First-principles data

## defect chalcopyrite CdAl2Te4, (001) biaxial strain, ε = +1.5%
DFT (LDA) results
directional harmonic mean hole mass ⟨1/m_h*⟩⁻¹: 0.274 mₑ
energy relative to the unstrained structure: 1.564 meV/atom
average in-plane stress (σ_xx + σ_yy)/2 (tensile > 0): 0.560 GPa